Simulation summary

crystal; space group; case; method; remark; result
Ba2ScZrO6; Fm-3m; -; SevenNet-l3i5 (machine-learned potential); without LO-TO splitting; maximum zone-center phonon frequency (no LO-TO splitting) 720 cm-1
Ba2ZnSeO6; Fm-3m; +1.2% biaxial strain in the (001) plane; PET-MAD-S 1.6+D3(BJ) (machine-learned potential); without LO-TO splitting; maximum zone-center phonon frequency (no LO-TO splitting) 622 cm-1
cesium hexafluoroosmate(V) (CsOsF6); R-3m; -; DFT-PBEsol; -; enthalpy of formation -2.19 eV per atom
CuGa3P2Te2; P-4m2; -; DFT-PBEsol; -; mean atomic volume 23.2 Å^3/atom
MoPtAl2; P4/mmm; -3% biaxial strain in the (001) plane; DFT (r2SCAN); -; mean atomic volume 14.4 Å^3/atom
VMo; Pm-3m; -; LAK; -; "average DOS within approximately ±0.2 eV of the Fermi level 0.833 states/eV per atom; mean carrier speed at the Fermi energy 5.632 10⁵ m/s; Drude ħω_p (rms average over x, y and z) 7.421 eV; directionally averaged resistivity–mean free path product 6.525 10⁻¹⁶ Ω m²"
Hf2WAu; Cmmm; -; hybrid DFT (HSE06); -; mean atomic volume 19.0 Å^3/atom
MgSc2O4; Imma; -; DFT-PBEsol; -; "lowest ω_opt(Γ) (< 0 if imaginary) 160.5 cm-1; mean high-frequency relative permittivity 4.117; κl,avg (300 K) 16.77 W/m-K; isotopically pure lattice thermal conductivity κ_pure at 300 K, averaged over x, y and z 16.86 W/m-K; static refractive index n(0) averaged over directions 2.029"
Li3Rh6Si2Ge; Immm; -; PET-MAD-S 1.6 (machine-learned potential); -; "G_VRH 107.9 GPa; isotropic Young's modulus in the Voigt–Reuss–Hill (VRH) scheme 269.4 GPa; highest zone-center phonon frequency of the computed cell 504.3 cm-1; energy of mixing ΔE_mix (reference states: LiRh2Ge and LiRh2Si, both in space group Fm-3m) 1.961 meV/atom; νH 0.248; polycrystalline P-wave velocity 6.050 km/s"
Mo3S3Se2Te; P3m1; -; DFT (LDA); -; average DOS within approximately ±0.2 eV of the Fermi level 0.420 states/eV per atom
Lu3CuAg2O6; C2/m; -; DFT (r2SCAN); -; enthalpy of formation -2.50 eV per atom
Sn2CGe; P6_3mc; -1.2% biaxial strain in the (10-10) plane; DFT (r2SCAN); without LO-TO splitting; maximum zone-center phonon frequency (no LO-TO splitting) 559 cm-1
HgMg5S3Se3; P3m1; -; DD-RSH-CAM; -; calculated direct band gap 3.024 eV
TaNbSi; Fmmm; -; DFT-PBEsol; without LO-TO splitting; maximum zone-center phonon frequency (no LO-TO splitting) 429 cm-1
Al2B3P5; Imm2; -; TASK; -; calculated direct band gap 0.850 eV
ordered PbS0.8Se0.2; C2/m; -; PBE0-1/3; -; calculated direct band gap 1.626 eV
Fe3InAl2; P4/mmm; -; DFT (r2SCAN); doubtful; lowest ω_opt(Γ) (< 0 if imaginary) 92.91 cm-1
ZrMo2Se8; P-3m1; -; HSE06+D3(BJ); -; enthalpy of formation -0.24 eV per atom
K2BaMo2O8; R-3m; -; DFT (r2SCAN); -; enthalpy of formation -2.51 eV per atom
Ru6Zn4SiGe; C2/m; -; HSEsol; -; "average DOS within approximately ±0.4 eV of the Fermi level 0.703 states/eV per atom; energy of mixing ΔE_mix (reference states: Ru3Zn2Si and Ru3Zn2Ge, both in space group Cmmm) 1.929 meV/atom"
NiPtO3; R-3; -; hybrid DFT (HSE06); -; "calculated direct band gap 3.701 eV; maximum site-projected spin moment 1.721 μ_B"
V2WTi; Fm-3m; at 3 GPa; DFT (r2SCAN); -; "unit-cell parameter a 6.139 Å; ρ_calc 9.579 g/cc; mean NN distance 2.658 Å; average distance from the Ti site to its 8 nearest neighbors 2.658 Å"
Pt3Pd; I4/mmm; -; DFT-PBEsol; -; mean atomic volume 14.9 Å^3/atom
Cs2AgPbF6; Fm-3m; -; DFT (r2SCAN); -; lowest ω_opt(Γ) (< 0 if imaginary) 61.66 cm-1
Cu3TaS4; P-43m; -; DFT (LDA); -; calculated direct band gap 0.953 eV
YNi4Ge; Cmmm; -; MS1; -; enthalpy of formation -0.51 eV per atom
CdZnPb2As4; I-4; -; PET-OMAD-S (machine-learned potential); -; lowest ω_opt(Γ) (< 0 if imaginary) 38.27 cm-1
Ag2ZnGeSeTe3; Cm; -; DFT (r2SCAN); -; average DOS within approximately ±0.2 eV of the Fermi level 0.056 states/eV per atom
RbKBaSrBr6; R3; -; DFT-PBEsol; without LO-TO splitting; maximum zone-center phonon frequency (no LO-TO splitting) 142 cm-1
NbPtIr4; F-43m; -; DFT-PBEsol; -; lowest ω_opt(Γ) (< 0 if imaginary) -98.19 cm-1
ZrTiV2Si2; P4mm; -; WC; -; average DOS within approximately ±0.2 eV of the Fermi level 0.516 states/eV per atom
HfNi6Al; P4/mmm; -; DFT (LDA); -; average DOS within approximately ±0.2 eV of the Fermi level 0.697 states/eV per atom